Formula & Symmetry & System & Theory & V/N [Å^3/atom] \\
\hline
AgNa$_{3}$H$_{4}$O$_{4}$ & Cm & - & DFT (PBEsol) & 10.4 \\
Cu2BiSbS4 & P21/m & +1.2% uniaxial strain along [010] & PET-OMat-S+D3(BJ) (machine-learned potential) & 20.7 \\
AlYSc$_{4}$N$_{6}$ & C2 & - & DFT (PBE) & 11.6 \\
Al$_{2}$ZnSrAs & P3m1 & - & MACE-MPA-0 (machine-learned potential) & 23.5 \\
Pb$_{3}$C$_{2}$Ge & P6$_{3}$mc & - & TPSS & 23.6 \\
Co2GaAl & P4/mmm & +2% uniaxial strain along [110] & PET-OMat-S (machine-learned potential) & 11.9 \\
WTaC$_{2}$ & P4/mmm & (100) plane strained biaxially by +1.2% & CHGNet 0.3.0 (machine-learned potential) & 11.0 \\
NiRuSi$_{4}$ & R$\bar{3}$m & at 5 GPa & MACE-MPA-0 (machine-learned potential) & 13.9 \\